Task: estimate the r²SCAN result for S on O's site in wurtzite BeO (space group P63mc).
Answer: on-site magnetic moment of S in the +3 charge state, integrated over the PAW sphere 0.45 Bohr magnetons and on-site magnetic moment of S in the +1 charge state, integrated over the PAW sphere 0.45 Bohr magnetons